{"compound": "ordered In0.4Ga0.6N", "space_group": "R3m, #160", "method": "DFT (LDA)", "m_e* [m_0]": 0.07}
{"compound": "AlB3N4", "space_group": "P-4m2, #115", "system": "-1.5% biaxial strain in the (110) plane", "method": "DFT-r2SCAN", "atomic volume [Å3/atom]": 6.8}
{"compound": "InGa2Sb3", "space_group": "I-4m2", "method": "DFT-PBEsol", "softest optical mode frequency at q = 0 (negative if unstable) [1/cm]": 40.67}
{"compound": "Na2Cu2SeTe", "space_group": "P4mm", "method": "SCAN", "calculated direct gap E_g,dir [eV]": 0.757}
{"compound": "Sc", "space_group": "R-3m, #166", "system": "-1% biaxial strain in the (0001) plane", "method": "DFT-PBEsol", "mean density of states in a window of roughly ±0.2 eV centred on E_F [states/eV per atom]": 1.827, "avg. Fermi velocity v_F [10⁵ m/s]": 2.055, "energy relative to the unstrained structure [meV per atom]": 1.917, "avg. in-plane stress (+ = tension) [GPa]": -1.224}
{"compound": "SnGeS2", "system": "sheet, -0.75% uniaxial strain in its plane, at right angles to a shortest lattice vector", "method": "rev-vdW-DF2", "calculated direct gap E_g,dir [eV]": 1.424}
{"compound": "Hf2ZrNb2N5", "space_group": "R-3m, #166", "system": "+1% biaxial strain in the (0001) plane", "method": "DFT-PBE", "calculated band-gap energy [eV]": 0.00}
{"compound": "In2Al2P3Sb", "space_group": "Cmm2", "method": "DFT-PBEsol", "harmonic mean of the directional hole effective masses [m_0]": 0.165}
{"compound": "rock-salt CaTe", "space_group": "Fm-3m", "system": "+2% uniaxial strain along [001]", "method": "WC", "energy relative to the unstrained structure [meV per atom]": 3.206, "uniaxial stress (tension positive) [GPa]": 1.591}
{"compound": "ordered Zn0.5Hg0.5Br2", "system": "2D sheet", "method": "PBE+D4", "harmonic mean of the directional hole effective masses [m_0]": 0.776}
{"compound": "GeSi2C2", "space_group": "R3m, #160", "system": "at 0.5 GPa", "method": "rev-vdW-DF2", "mean density of states in a window of roughly ±0.2 eV centred on E_F [states/eV per atom]": 0.225}
{"compound": "Ta2NbWC4", "space_group": "P-6m2", "system": "-3% biaxial strain in the (0001) plane", "method": "DFT-r2SCAN", "atomic volume [Å3/atom]": 10.7}